Within PBEsol, Al2InScN4 [#12] (remark: without LO-TO splitting) is found to have a highest zone-center phonon frequency of 652 cm-1.

RbBrF2 [#166] ((0001) biaxial strain, ε = -1.5%) was studied in vdW-DF-cx (remark: without LO-TO splitting), where its highest zone-center phonon frequency equals 453 cm-1.